{"formula": "HfF4(-111) slab", "case": "reaction Hf* + 4 F* + Hacac(g) → Hf vacancy + HfF3(acac)(g) + HF(g) at a top Hf atom (originally bonded to 6 F), cell area 1.78 nm²", "xc": "HSE06-D3(BJ)//r2SCAN+rVV10", "remark": "r2SCAN+rVV10 missed its lab check on which materials etch", "overall energy of reaction per atom etched [eV]": 2.50}
{"formula": "α-cristobalite SiO2(101) with 4.9 single silanols per nm²", "case": "O atom (in C3H9O5Si; bonded to 2 O) of the adsorbed product of the step O-SiMe(OMe)2* + O3 → O-Si(OMe)2(OOOMe)* (earlier: SiMe(OMe)3 binds at O-H and loses OMe as MeOH), coverage 0.61 per nm²", "xc": "r2SCAN on r2SCAN+rVV10 geometries", "remark": "the product may have lower forms", "atoms-in-molecules (AIM) charge on O in the ground state [e]": -0.07}